Computed values

Crystal & Case & Method & Remark & Result \\
\hline
low-k organosilicate glass (SiCOH) with a 1:1 CH3:Si ratio (Si22C22O33H66 supercell) & reaction Si-CH3 + H2S → Si-SH + CH4 of one molecule with one Si-CH3 bond, lowest found in a search over such bonds & PBE0-D3(BJ) on r2SCAN+rVV10 geometries & the same calculation in r2SCAN+rVV10 missed its lab check on reaction energies; the glass is a bond-switching model & overall reaction energy from the separated molecule and glass to the reacted glass and gaseous by-product (negative if exothermic) -0.80 eV \\
polar orthorhombic (Pca21) ZrO2 with Si on 3.12% of the cation sites and Ti on 3.12% of the cation sites & stress-free, one quasi-random Zr30SiTiO64 cell, uniform polarization reversal through the tetragonal structure & LDA & the same calculation in r2SCAN+rVV10 missed its lab check; the polar phase is strongly distorted; real films switch at far lower fields & homogeneous-switching coercive field from the path's steepest slope, forward 11.4 MV/cm; intrinsic Ec from the steepest slope of the path (backward) 8.0 MV/cm \\
Co(CO)3(NO)* → Co(CO)3* + NO* step on a mixed Co/Si-terminated CoSi(100) slab carrying 5.1 co-adsorbed CH3 per nm² & 1.17 nm² cell & optB88-vdW//rev-vdW-DF2 & the same calculation in rev-vdW-DF2 missed its lab check on clean surfaces' barriers; the surface itself rearranges; the layer rearranges into a higher form than its reference, and a lower one may exist; an adsorbed state may be short-lived; the barrier may be too high, as the path starts above the reactants' lowest state; the saddle has no imaginary mode on a rigid slab; further bonds break past the saddle & forward activation barrier from the adsorbed reactant 0.45 eV \\
hcp Ru (11-24)[1-100] symmetric tilt grain boundary containing Mn & one solute atom per 0.65 nm² & RPBE & only its sign in r2SCAN was checked against measurements & effect of solute on work of separation, per solute atom, Rice-Wang (positive = cohesion-enhancing, negative = embrittling), ground-state solute site on either fracture surface -0.64 eV \\
hydroxylated anatase TiO2(001), with 4.7 terminal OH per nm² & reaction OH* + AcOH → OAc* + H2O (surface group's replacement), 1.28 nm² cell & RPBE//r2SCAN+rVV10 & not checked against measurements & adsorption energy before reaction (negative if bound) -0.30 eV; E(separated products) − E(separated reactants) 0.54 eV; reaction energy ΔE, separated reactants → separated products, at the most favorable site found 0.31 eV; ΔE_rxn from the separated reactants to the adsorbed products, prior to desorption 0.53 eV; energy cost of desorbing the gaseous product from the surface 0.01 eV \\
Pt dissolved interstitially in a-SiCN:H with 39% H & charge +1, Fermi level at mid-gap, mean over cells' lowest sites & DD-PBE0 on r2SCAN geometries & not checked against measurements; the glass is a bond-switching model & solution energy relative to a free Pt atom -2.51 eV \\
amorphous Si2N2O & reaction Si-N + H2S → Si-SH + H-N of one molecule with one Si-N bond, at one 1.75 Å bond picked as typical, with the attacked Si bonded to 1 O and 3 N, and the leaving N to 3 Si at angles of 87° and 134° to the bond & rev-vdW-DF2 on r2SCAN+rVV10 geometries & the same calculation in r2SCAN+rVV10 missed its lab check on reaction energies; a learned potential made the glass; the attacked bond doesn't fully break & reaction energy relative to the gas-phase molecule and the pristine glass (negative = exothermic) 2.62 eV \\
silicon (amorphous, hydrogenated, 10 at.% H, cell formula H12Si108) & reaction Si-H + NH3 → Si-NH2 + H2 of one molecule with one Si-H bond, at one 1.5 Å bond picked for a low transition state, with the attacked Si bonded to H at 1.50, Si at 2.32, Si at 2.36 and Si at 2.37 Å, and the leaving H to 1 Si & r2SCAN+rVV10 & a learned potential made the glass; some cells of the glass have a lower form; the highest of 2 saddles & zero-point vibrational energy (ZPVE) correction to the saddle-point energy relative to the free molecule and the gas-free glass 0.04 eV \\
[V(SO4)(H2O)5]⁺(aq) & octahedral, triplet, ligand bound by 1 sulfuryl O; ligand, in any protonation state: sulfate & ωB97M-V/SMD//B3LYP-D4 with no outer waters & - & Wiberg bond order from V to the ligand's sulfuryl O 0.64; minimum V–water Wiberg bond order 0.33; highest WBI among the V–H2O bonds 0.38 \\
amorphous HfO2 on amorphous In3GaZn2O8 & O vacancy (charge 0; 0.1 Å into the amorphous HfO2 from the interface; nearest its centre are Zn at 1.5 Å, Hf at 2.0 Å and O at 2.1 Å) in a stack & PBEsol on HSE06 geometries & atoms' shifts narrowly missed their lab check; one small model of the interface & defect-induced initial-state O 1s CLS of a single atom at 2.8 Å from the centre of the defect 0.00 eV; defect-induced initial-state O 1s CLS of a single atom at 3.0 Å from the centre of the defect -0.01 eV; defect-induced O 1s core-level binding energy shift (initial-state approximation, mean of 2 atoms at 3.1 Å from the defect centre) 0.14 eV; defect-induced initial-state O 1s binding-energy shift for one atom 3.2 Å from the defect center (lower-valued of 2 site types at that distance) -0.24 eV; initial-state O 1s core-level shift (CLS) in binding energy due to the defect for a single atom at 3.2 Å from its centre (higher in value of 2 inequivalent sites there) 0.10 eV; defect-induced initial-state O 1s CLS of a single atom at 3.3 Å from the centre of the defect 0.09 eV \\
HCHO* → CH2* + O* on Co/Si-terminated CoSi2(110) & - & harmonic transition-state theory on optB88-vdW//rev-vdW-DF2 & the same calculation in rev-vdW-DF2 missed its lab check on barriers & log10 of the forward rate coefficient in s⁻¹ at 200 °C 5.9; log10 of the forward rate coefficient in s⁻¹ at 300 °C 7.2; log10 of the forward rate coefficient in s⁻¹ at 400 °C 8.0; log10 of the site-normalized backward rate constant in s⁻¹ at unit coverages, 300 °C -4.6; log10 of the reaction probability per incident gas molecule at 300 °C 0.0 \\
bare β-Ga2O3(010) & band of the antisymmetric N-C stretch of CH3 bonded to N (mixed with the skeletal bend at Ga bonded to N and three O; one mode per cell) at the reacting site after the step SiMe3(NMe2) → SiMe3* + NMe2*, 1.4 nm² cell & rev-vdW-DF2 & such values missed their lab check in r2SCAN+rVV10; the product may have lower forms & wave number (harmonic) 1005 cm⁻¹ \\